DFT results

According to MS0, nitinol (R3̄m) has a density of states within about 0.2 eV of the Fermi level of 0.666 states/eV per atom, a mean Fermi velocity of 2.808 10⁵ m/s and an energy relative to the P4/nmm structure of 174.7 meV/atom.
At the GGA-PBEsol level, RbAuSe (Cmcm) shows a static permittivity of 8.8.